LiPdRhF6 (P-31c); PBE; calculated E$_{gap}$ 0.78 eV
RaThBr$_{6}$ (C2/m, monoclinic); HSE06; calculated E$_{gap}$ 4.26 eV
LaCuS$_{2}$ (Pnma, orthorhombic); PBE; calculated E$_{gap}$ 1.71 eV
CrReO$_{4}$ (C2/m, monoclinic); PBE; calculated E$_{gap}$ 0.00 eV
monoclinic Al2 Bi1 I7 (No. 11); HSE06; calculated E$_{gap}$ 1.34 eV
KBiTe$_{2}$ (I4/mcm, tetragonal); HSE06; calculated E$_{gap}$ 0.58 eV
TlAlSiTe$_{4}$ (I222, orthorhombic); HSE06; calculated E$_{gap}$ 1.79 eV
tellurium(II) iodide (TeI$_{2}$) (P2$_{1}$/c, monoclinic); HSE06; calculated E$_{gap}$ 1.27 eV
Cs5Na4Ce3F18 (Cm); r²SCAN+U; calculated E$_{gap}$ 1.95 eV
BaMgGe (P4/nmm); HSE06; calculated E$_{gap}$ 0.00 eV
CsRbTe$_{2}$ (Pmc2$_{1}$, orthorhombic); HSE06; calculated E$_{gap}$ 1.76 eV
Cs$_{3}$LiF$_{4}$ (I$\bar{4}$3m, cubic); HSE06; calculated E$_{gap}$ 7.68 eV
La$_{2}$O(CN$_{2}$)$_{2}$ (C2/c, monoclinic); r²SCAN+rVV10; calculated E$_{gap}$ 3.66 eV
NaAgSnSe$_{2}$ (P2$_{1}$/m, monoclinic); HSEsol; calculated E$_{gap}$ 0.88 eV
zirconium trisulphide (ZrS$_{3}$) (P2$_{1}$/m, monoclinic); r²SCAN; calculated E$_{gap}$ 1.49 eV [observed: optical gap = 2.17 eV (monoclinic, single crystal, optical transmission)]
Ag$_{3}$F$_{8}$ (P$\bar{1}$, triclinic); r²SCAN; calculated E$_{gap}$ 0.57 eV
RhGe$_{3}$BP$_{4}$ (P1, triclinic); HSE06; calculated E$_{gap}$ 1.79 eV
Sr$_{2}$Hf$_{2}$Ta$_{2}$O$_{11}$ (P$\bar{1}$, triclinic); HSE06; calculated E$_{gap}$ 5.08 eV
Zr$_{4}$Se$_{9}$S$_{3}$ (Pm, monoclinic); HSE06; calculated E$_{gap}$ 1.28 eV
Zn$_{2}$GaSbN$_{4}$ (Pc, monoclinic); HSE06; calculated E$_{gap}$ 2.05 eV
Ti$_{3}$Fe$_{5}$Si$_{2}$ (P4/mbm, tetragonal); r²SCAN; calculated E$_{gap}$ 0.00 eV
CsCoO$_{2}$ (P$\bar{1}$, triclinic); r²SCAN+U; calculated E$_{gap}$ 1.45 eV
K$_{4}$HgAs$_{2}$ (R$\bar{3}$m, rhombohedral); HSE06; calculated E$_{gap}$ 1.42 eV
Hf$_{4}$Nb$_{2}$O$_{13}$ (Ima2, orthorhombic); r²SCANh; calculated E$_{gap}$ 3.37 eV
In$_{5}$SnSb$_{3}$Te (P1, triclinic); HSE06; calculated E$_{gap}$ 0.32 eV
manganese(II) diarsenate (Mn$_{2}$As$_{2}$O$_{7}$) (C2/m, monoclinic); r²SCAN+U; calculated E$_{gap}$ 2.41 eV
PrScO3 (Cmcm); HSE06 (remark: 4f levels left out); calculated E$_{gap}$ 3.41 eV [observed: PrScO3 (Pnma): band gap = 4.74 eV]
RaBaTe2 (R-3m); HSEsol; calculated E$_{gap}$ 2.29 eV
SbOF (P21/c); PBE; calculated E$_{gap}$ 3.69 eV
Sr$_{2}$LuGaO$_{5}$ (Ima2, orthorhombic); r²SCAN; calculated E$_{gap}$ 2.41 eV
BaAlSbO (P6$_{3}$mc, hexagonal); G0W0 with spin-orbit coupling; calculated E$_{gap}$ 2.34 eV
YMn6Sn6 (P6/mmm); r²SCAN; calculated E$_{gap}$ 0.00 eV